Simulation summary

| Compound | Symmetry | Functional | Result |
|---|---|---|---|
| BaInBi | P3m1, trigonal | r2SCAN+rVV10 | mean atomic volume 37.1 Å³ per atom |
| Mn₂Pd₃Zn | P2/m, monoclinic | r2SCAN | mean atoms-in-molecules (AIM) basin volume for Mn 11.3 Å³; mean atoms-in-molecules (AIM) basin volume for Pd 17.5 Å³; mean atoms-in-molecules (AIM) basin volume for Zn 11.6 Å³ |